r2SCAN run on MoTi2 in C2/m finished: density of states within about 0.2 eV of the Fermi level = 1.069 states/eV per atom
SOGGA run on Pt2Cr in Cmcm finished: density of states within about 0.2 eV of the Fermi level = 1.262 states/eV per atom, spin polarisation near the Fermi level = 66.16 %, largest spin moment on one atom = 2.453 μB
r2SCAN+D3(BJ) run on Zr4SnS7Se3 in P3m1 finished: energy of formation = -1.53 eV per atom
LDA run on Pd2Si in Fm-3m finished: lowest optical phonon at the zone centre (negative if imaginary) = 199.9 cm⁻¹
PET-OMat-S (machine-learned potential) run on Al6Co5 in Immm finished: bulk modulus = 156 GPa
PET-OMat-S (machine-learned potential) run on CeYNi2Bi2 in P-4m2 finished: lowest optical phonon at the zone centre (negative if imaginary) = 67.25 cm⁻¹
r2SCAN run on FeCuBa2O3S in P4/nmm, (100) in-plane biaxial strain of -3.6% finished: volume = 16.0 Å³ per atom
PET-MAD-S 1.6 (machine-learned potential) run on Au2CuAs in P4/mmm finished: energy of formation = 0.15 eV per atom